Hf substituting for Nb in Nb3In (Pm-3n) (1 in 24) was studied in BEEF-vdW (remark: doubtful: the cells may differ in a second way, such as a distortion that only some of them made, so their differences needn't come from the stated change), where its electronic DOS in a window of about ±0.4 eV centered on the Fermi energy equals 1.239 states/eV per atom.

A neutral Sc-on-Zn antisite (site 4 of 4) in Mg3ScZn8 (P3m1) (36-atom cell) was studied in DFT-PBEsol, where its electronic DOS in a window of about ±0.4 eV centered on the Fermi energy equals 0.389 states/eV per atom.

Within DFT-PBEsol, C substituting for N (site 2 of 3) in Nb2MoN3 (P-6m2) (1 in 24) is found to have an electronic DOS in a window of about ±0.4 eV centered on the Fermi energy of 0.395 states/eV per atom.

Within DFT-PBEsol, a neutral aluminum monovacancy (VAl) (site 3 of 5) in ordered LaGa0.5Al3.5 (P4mm) (30-atom simulation cell) (remark: doubtful: the average over energy may be far from the value at the Fermi level itself, and can even change the other way) is found to have an electronic DOS in a window of about ±0.4 eV centered on the Fermi energy of 0.458 states/eV per atom.